According to r2SCAN+D3(BJ), tetragonal MgCuZnCdSe4 (I-4, no. 82) (remark: doubtful: it includes the strain energy of another functional's geometry) has a heat of formation of -0.72 eV/atom.
At the SOGGA level, hexagonal YRh3B2 (P6/mmm, no. 191) shows a heat of formation of -0.76 eV/atom.
According to PET-OMat-S (machine-learned potential), hexagonal ScNiGe (P63mc, no. 186) has a heat of formation of -0.77 eV/atom.
At the DFT-LDA level, orthorhombic Al3B2As5 (Imm2, no. 44) (remark: doubtful: it includes the strain energy of another functional's geometry) shows a heat of formation of -0.14 eV/atom.
At the HSE06 hybrid DFT level, trigonal B2Al4P5As (P3m1, no. 156) shows a heat of formation of -0.34 eV/atom.
At the SCAN level, monoclinic Cu2ZnGeS3Te (Cm, no. 8) (remark: doubtful: it includes the strain energy of another functional's geometry) shows a heat of formation of -0.43 eV/atom.
According to DFT (PBEsol), tetragonal PdCu2Al (P4/mmm, no. 123) has a heat of formation of -0.42 eV/atom.
At the r2SCAN+D3(BJ) level, tetragonal NaBVO4 (I-4, no. 82) shows a heat of formation of -2.46 eV/atom.
At the PET-OMat-S (machine-learned potential) level, rhombohedral Ga5N2PAs2 (R3m, no. 160) shows a heat of formation of -0.14 eV/atom.
At the HSE06 hybrid DFT level, monoclinic SrSn5Te6 (C2/m, no. 12) (remark: doubtful: it includes the strain energy of another functional's geometry) shows a heat of formation of -0.53 eV/atom.
According to vdW-DF2, hexagonal Ti4ZnC2Sb (P-6m2, no. 187) has a heat of formation of -0.56 eV/atom.
According to DFT-LDA, Sn3Se2I2 (C2/m) (remark: doubtful: it relaxed to a cell whose proportions differ from the given one's by over 8%) has a heat of formation of -0.55 eV/atom.
At the DFT-LDA level, cubic TaRhCu4 (F-43m, no. 216) shows a heat of formation of -0.14 eV/atom.
At the DFT (PBEsol) level, monoclinic Ca2MgTe3 (Cc, no. 9) shows a heat of formation of -1.16 eV/atom.
At the PET-OMat-S (machine-learned potential) level, tetragonal Na2Mg2AsSb (P4mm, no. 99) shows a heat of formation of -0.56 eV/atom.
According to DFT (PBEsol), orthorhombic Ga3BP4 (Amm2, no. 38) has a heat of formation of -0.25 eV/atom.
At the SCAN+rVV10 level, monoclinic Si4Ge2SnC (Cm, no. 8) (remark: doubtful: it includes the strain energy of another functional's geometry) shows a heat of formation of 0.42 eV/atom.
According to BEEF-vdW, trigonal Sn2TaSe4Te2 (P3m1, no. 156) has a heat of formation of -0.30 eV/atom.
At the vdW-DF2 level, monoclinic SrMgO4 (C2, no. 5) shows a heat of formation of -2.06 eV/atom.
At the optB88-vdW level, K4OBrI (I4mm) shows a heat of formation of -1.82 eV/atom.
According to r2SCAN meta-GGA, trigonal Hg2SeTe (P3m1, no. 156) has a heat of formation of -0.21 eV/atom.
In the lab, Ta2Si (I4/mcm) shows a formation enthalpy of -127 kJ/mol (298 K). At the RPA@r2SCAN level, hexagonal Ta2Si (P63/mmc, no. 194) shows a heat of formation of -0.19 eV/atom.
According to DFT (PBEsol), tetragonal Ba2Pb2SbSe2Br (I4/mmm, no. 139) has a heat of formation of -1.09 eV/atom.
At the rev-vdW-DF2 level, monoclinic PbGe2Te3 (Cm, no. 8) shows a heat of formation of -0.26 eV/atom.
According to DFT (PBEsol), tetragonal NbNiRhAl3 (I4/mmm, no. 139) has a heat of formation of -0.66 eV/atom.
At the DFT (PBEsol) level, tetragonal Pb2SSe (I-42d, no. 122) shows a heat of formation of -0.29 eV/atom.
At the DFT (PBEsol) level, tetragonal Nb8AlGaGe2 (P422, no. 89) shows a heat of formation of -0.35 eV/atom.
At the MACE-MPA-0 (machine-learned potential) level, tetragonal ZrAlSe (P4/nmm, no. 129) shows a heat of formation of -0.87 eV/atom.
According to r2SCAN meta-GGA, orthorhombic SnGeO4 (Pnc2, no. 30) has a heat of formation of -1.78 eV/atom.
According to DFT (PBEsol), tetragonal TbAgTe2 (P-421m, no. 113) has a heat of formation of -0.90 eV/atom.
According to DFT-LDA, tetragonal TiZn2Ge (P4/mmm, no. 123) has a heat of formation of -0.36 eV/atom.
According to r2SCAN+rVV10, hexagonal TiRh2 (P63/mmc, no. 194) has a heat of formation of -0.74 eV/atom.